Simulation summary

[MACE-MPA-0 (machine-learned potential)] Pb₃WO₆ (C2/m): average volume per atom = 16.4 Å³/atom
[MACE-MPA-0 (machine-learned potential)] ZrRuNiMg (F4̄3m) (remark: without LO-TO splitting): highest phonon wavenumber at q = 0 (without LO–TO splitting) = 300 cm⁻¹